{"compound": "clean (100) facet of Cu", "system": "reaction [C4H9S]* + MoCl5 → Cl* + [C4H9S]MoCl4 at a full inhibitor layer of butanethiol (bound by BuSH → C4H9S* + ½ H2; 5.9 per nm²), A = 1.01 nm² per cell", "method": "optB88-vdW//r2SCAN+rVV10", "remark": "not checked against measurements; includes a rearrangement of the surface; other bonds change too", "reaction energy (from the separated reactants to the adsorbed products) [eV]": -0.45}
{"compound": "TiN(100) (clean surface)", "system": "reaction Co(CO)3(NO) → O* + C3CoNO3* at a full inhibitor layer of butanethiol (bound by BuSH → C4H9S* + ½ H2; 5.6 per nm²), A = 1.78 nm², P = 10 Pa", "method": "transition-state theory on r2SCAN+rVV10", "remark": "not checked against measurements; a higher saddle may lie on the way; an unconfirmed saddle; the inhibitors move aside, over an unknown barrier; the reference layer relaxed to a lower form; with estimated vibrations", "log10 of the reverse rate constant in s⁻¹ (250 °C)": -2.8, "log10 of the reaction probability per collision (250 °C)": -26.0}
{"compound": "clean (0001) facet of Ru", "system": "reaction C3H8ClSi* → CH2* + C2H6ClSi* at a full inhibitor layer of chlorotrimethylsilane (bound by SiMe3Cl → SiC3H8Cl* + ½ H2; 2.5 per nm²), A = 1.57 nm² per cell", "method": "rev-vdW-DF2//r2SCAN+rVV10", "remark": "r2SCAN+rVV10 missed its lab check on layers' densities and losses; some of the layer's molecules broke further as it was packed; the products may lie far above their lowest places", "reaction energy (to the adsorbed products) [eV]": -0.29}
{"compound": "amorphous SiO2 with 4.1×10¹⁴ OH/cm²", "system": "reaction O-[C10H23Si]* + Ru(EtCp)2 → O-Ru(EtCp)* + [C10H23Si]EtCp (Ru(EtCp)2 = bis(ethylcyclopentadienyl)ruthenium) at a full inhibitor layer of (dimethylamino)dimethyl(octyl)silane (bound by SiMe2(nOct)(NMe2) + H* → SiC10H23* + C2H7N; 2.8 per nm²), A = 1.45 nm² per cell", "method": "HSE06-D3(BJ)//r2SCAN+rVV10", "remark": "not checked against measurements; a structure isn't fully relaxed; from a constrained structure, not a true saddle; one patch of a glass that a learned potential made; the slab has a lower form", "transition-state energy (relative to the separated reactants) [eV]": 4.77, "activation barrier (from the adsorbed state) [eV]": 5.85}